[PBEsol] BaCoCuP2 (I-4m2, #119): bulk modulus K = 82 GPa
[PET-MAD-S 1.6 (machine-learned potential)] CsAuF5 (C2/m, #12): bulk modulus K = 23 GPa
[SevenNet-l3i5 (machine-learned potential)] KRb2TeF (P4/mmm, #123): bulk modulus K = 20 GPa
[PET-OMAD-S (machine-learned potential)] TiNbWN3 (Cm): bulk modulus K = 309 GPa
[LDA] TaPt (P4/nmm, #129): bulk modulus K = 268 GPa
[SevenNet-0 (machine-learned potential)] Mn4Fe2Si5Ge (Imm2): bulk modulus K = 187 GPa
[r2SCAN+D3(BJ)] CuAgTe4O10 (P-1, #2): bulk modulus K = 45 GPa
[HISS] GaAl3As2PSb (Pm): bulk modulus K = 76 GPa